Calculated properties

At the r2SCAN on HSE06 geometries level, a Ge–Sr defect pair (Ge(Zr)–Sr(Zr)) in monoclinic ZrO₂ (charge -1, spin 1/2, about C1 symmetry, nucleus: Zr with 7 O at 2.07 to 2.21 Å, 2.16 Å from the atom with the most spin) (remark: this charge is never the stable one; the isotropic part is numerically unsure by about 3 MHz; the isotropic part lacks core polarization; in a test radical the isotropic part was over 25% off the all-electron value) shows a ⁹¹Zr Fermi contact term A_iso of 5.87 MHz.